Calculations on S replacing O in cassiterite (tin dioxide) (charge +1, spin 1/2, about C2v symmetry, nucleus: Sn with 5 O at 1.91 to 2.08 Å and 1 S at 2.36 Å, 2.36 Å from the atom with the most spin) with PBEsol on HSE06 geometries (remark: this charge is never the stable one; the isotropic part lacks core polarization) yield an isotropic component of the tin-119 hyperfine tensor of 106 MHz and a ¹¹⁹Sn dipolar hyperfine coupling T (A∥ = a_iso + 2T) of 2.15 MHz.
Calculations on a Si–Sn defect pair (Si_Hf–Sn_Hf) in m-hafnium oxide (charge +1, spin 1/2, about C1 symmetry, nucleus: Sn with 6 O at 1.99 to 2.11 Å, part of the defect, 4.86 Å from the atom with the most spin) with DD-PBE0 on HSE06 geometries (remark: the isotropic part lacks core polarization) yield an isotropic component of the tin-119 hyperfine tensor of 2.82 MHz and a ¹¹⁹Sn dipolar hyperfine coupling T (A∥ = a_iso + 2T) of -0.25 MHz.